Crystal; Symmetry; experiment; Theory; Remark; Formation energy from the elements [eV/atom]
Al4MoTi; Imma; -; r²SCAN; -; -0.34
Hf5Ti3C8; C2/m; -; r²SCAN; -; -0.58
W2CrNb2; C2/m; -; HSE06; doubtful: it includes the strain energy of another functional's geometry; 0.22
Nb3TiC2N2; I4/mmm; -; r²SCAN; -; -1.09
SnZnYb; P63mc; -; r2SCAN+rVV10; -; -0.64
ReW3Se4Te4; Imm2; -; r2SCAN+D3(BJ); -; -0.27
MoHf2O6; C2/m; -; MS0; doubtful: it includes the strain energy of another functional's geometry; -3.06
CdO; I4/m; CdO (cubic, Fm-3m): formation enthalpy = -60.86 kcal/mol (298 K); PBEsol; -; -0.94
Ti2CoNiPt4Al4; Cm; -; r²SCAN; -; -0.78
HfPbO3; Ima2; -; LDA; doubtful: it includes the strain energy of another functional's geometry; -2.83
TiWNb2C4; R3m; -; HSE06; doubtful: it includes the strain energy of another functional's geometry; -0.57
MgSr5; P-62m; -; r²SCAN; -; 0.05
AcKCl4; Fd-3m; -; r²SCAN; -; -2.61
NiRhLa2B2N2; P-4m2; -; PBEsol; -; -1.12
Sn2InAg3; Cmcm; -; PET-MAD-S 1.6 (machine-learned potential); -; 0.06
Ga2AgPt; Pmc21; -; SevenNet-l3i5 (machine-learned potential); -; -0.36
Sn6Ge2Te5Se3; Immm; -; r²SCAN; -; -0.22
Zn2NiCo; Fm-3m; -; PBEsol; -; -0.14
La4Ag6CuNi; Fmm2; -; LAK; doubtful: it includes the strain energy of another functional's geometry; -0.17
CuAgB2Se4; I-4; -; LDA; -; -0.04
BaPd2SnSb; P21/m; -; r²SCAN; -; -0.84
Nb2RuTe4; C2/m; -; SevenNet-l3i5 (machine-learned potential); -; -0.41
Mg4CoRh3Si2; Amm2; -; PBEsol; -; -0.54
Sr4Pd8InGa3; Fmm2; -; PBEsol; -; -0.67
Sn4HgCdPb2Se8; P2/m; -; PBEsol; -; -0.41
GeSiN2O; Cc; -; LDA; doubtful: it includes the strain energy of another functional's geometry; -1.38
V2NbS6; Cm; -; r2SCAN+D3(BJ); -; -1.17
La3Rh2NiSn3; P-62m; -; LDA; doubtful: it includes the strain energy of another functional's geometry; -0.81
Pt2TiZrSi2; R3m; -; HSE06; doubtful: it includes the strain energy of another functional's geometry; -1.15
AlZn4Cu4; I4/mmm; -; PBEsol; -; -0.08
VInO4-I; -; -; optB88-vdW; doubtful: it includes the strain energy of another functional's geometry; -2.24
InPtRh2; I4/mmm; -; PBEsol; -; -0.20